Calculated properties

r²SCAN predicts that Ti on Hf's site next to interstitial H in HfO2 (Pca21) (in its lowest form at each charge) (remark: the supercell may bias an open shell's anisotropy; not checked against measurements) has a strain derivative of the formation energy in charge state 0 under tensile biaxial strain in the (001) plane of 25 meV/% and a strain derivative of the defect formation energy under uniaxial tension along [100], charge state 0 of 9 meV/%.
HISS predicts that Mg on In's site next to a vacancy of In in bixbyite In2O3 (Ia-3) (on the In site with 6 O neighbours at a mean 2.18 Å and the In site with 6 O neighbours at a mean 2.19 Å, net spin 4 μB at charge +2 and 3 μB at charge +1) (remark: the same atoms are lower as another defect; from an extrapolated curve; such barriers missed their lab check, and real ones can be far lower) has a classical electron capture barrier at charge +2 from the configuration coordinate diagram of 0.36 eV.
RPBE gives Ru (Fm-3m) (in compression along [111], other stresses relaxed) (remark: past the first instability in r2SCAN) a σ_true (compression positive) at compressive strain ε = 6% of 39.3 GPa, a σ_true (compression positive) at compressive strain ε = 8% of 53.8 GPa, a σ_true (compression positive) at compressive strain ε = 10% of 68.0 GPa, a σ_true (compression positive) at compressive strain ε = 12% of 80.5 GPa, a σ_true (compression positive) at compressive strain ε = 14% of 88.1 GPa and a σ_true (compression positive) at compressive strain ε = 16% of 85.8 GPa.
r2SCAN ΔSCF on r2SCAN+rVV10 geometries predicts that an O atom (in O4Ru; bonded to Ru) of reacted RuO4 (inserted into a surface bond) on chlorine-passivated Ge(100)-2×1 surface with a single Cl on every dimer atom (coverage 0.78 per nm²) (remark: not checked against measurements; other products may be lower) has an O 1s binding-energy shift excluding final-state relaxation, relative to O bound to Ru in gaseous RuO4 of -0.03 eV.